{"formula": "Mn_Mo at the (103)[010] symmetric tilt grain boundary in C11b MoSi2", "case": "most stable solute configuration, Γ = 1/0.99 atoms/nm²", "xc": "DFT-r2SCAN", "distance from the Mn solute to the nearest Si atom [Å]": 2.50, "distance from the Mn solute to the nearest Mo atom [Å]": 3.15, "Mn solute charge from Bader analysis [e]": 0.22, "m_Hirshfeld of the Mn solute [Bohr magnetons]": 1.39, "Mn solute Voronoi volume [Å3]": 12.7}